Simulation summary

When a surface Hf atom (bonded to 5 O, and to Cl of the adsorbate; 0.9 Å below the adsorbate-free surface's top heavy atom; one of 2 alike) beside intact adsorbed SiCl4 on clean m-HfO2(001) (coverage 0.95 per nm²) is calculated with r²SCAN ΔSCF on r²SCAN+rVV10 geometries (remark: its lab check passed, but had no case like this; the surface is metastable, as it has a lower form; at best metastable, as a reacted form is lower; less sure for a transition metal in a compound), the hafnium 4f7/2 core-electron binding energy shift (ΔCEBE) from the same level in the substrate is 0.13 eV, the Hf 4f7/2 BE shift from the substrate line (initial-state part only) is 0.06 eV and the Hf 4f7/2 final-state shift vs. the substrate line is 0.07 eV.